Li2HfTiIr2GeSi (space group R3m) by r2SCAN => mass density 10.63 g/cc, cohesive energy 5.46 eV/atom
HoBO₃ (space group R-3c) by r2SCAN => r²SCAN fraction of the positive part of CTE(300 K) compensated by modes with γi < 0 35 %, mean linear thermal expansion coefficient at 300 K within the full quasi-harmonic approximation (r2SCAN) 2.7 ppm/°C